DFT (PBEsol) run on AgZnAsSe4 (No. 82) (remark: doubtful) finished: total (electronic + ionic) dielectric constant = 17
hybrid DFT (HSE06) run on sodium calcium cobalt hydride (NaCaCoH6) (No. 216) finished: calculated band-gap energy = 4.5 eV
PET-MAD-S 1.6 (machine-learned potential) run on radium strontium sulfide (Ra3SrS4) (No. 65) finished: arithmetic mean of the Voigt and Reuss shear moduli = 26.42 GPa, Hill-averaged Young's modulus = 67.09 GPa, Poisson's ratio νH in the Hill approximation = 0.270, polycrystalline longitudinal sound velocity = 3.900 km s⁻¹, transverse sound velocity vt of the polycrystalline aggregate = 2.190 km s⁻¹, Debye characteristic temperature from elastic data = 224.7 K
rev-vdW-DF2 run on 2H-SnS2 (P-3m1), +0.75% shear strain between [1-100] and [0001] finished: ΔE vs. the undeformed cell = 0.039 meV atom⁻¹, τ = 0.080 GPa
hybrid DFT (HSE06) run on silver zinc lead sulfide (Ag2ZnPbS4) (No. 82) finished: calculated lowest direct band-gap energy E_dir = 0.800 eV
DFT (PBEsol) run on FeIn3 (P42/mnm) finished: calculated band-gap energy = 0.2 eV
hybrid DFT (HSE06) run on tristrontium dibismuthide (No. 164) finished: lowest optical phonon frequency at Γ (imaginary shown as negative) = 55.66 cm^-1
DFT (r2SCAN) run on potassium thallium lead chloride (KTlPb2Cl6) (No. 146) finished: calculated band-gap energy = 3.5 eV
DFT (PBEsol) run on Y-Pt-Ag compound YPtAg (No. 63) finished: polycrystalline longitudinal sound velocity = 3.932 km s⁻¹, transverse sound velocity vt of the polycrystalline aggregate = 1.878 km s⁻¹, Debye characteristic temperature from elastic data = 232.5 K
r2SCAN+D3(BJ)-ATM run on cadmium zinc indium oxide (CdZn2In2O6) (No. 160) finished: calculated band-gap energy = 0.9 eV
HSE06+D3 run on CdI2-type VI2 (P-3m1), +1.5% uniaxial strain along [1-100] finished: magnetization M = 1.0 μB/atom
BEEF-vdW run on RbCd4P2As (No. 166), ε_biax = +1.5% in the (0001) plane finished: atomic volume = 28 Å³/atom
DFT (PBEsol) run on K4AuHCl2 (No. 10) finished: me* = 0.53 mₑ
DFT (PBEsol) run on cobalt tungsten fluoride (CoWF6) (No. 148) finished: lowest optical phonon frequency at Γ (imaginary shown as negative) = 88.87 cm^-1
hybrid DFT (HSE06) run on ordered Hg0.75Mg0.25Se0.25Te0.75 (No. 25) finished: calculated lowest direct band-gap energy E_dir = 0.542 eV
DFT (PBEsol) run on tialite (aluminium titanate), +1% [001] uniaxial strain (remark: without LO-TO splitting) finished: highest-frequency Γ mode without LO–TO splitting = 867 cm^-1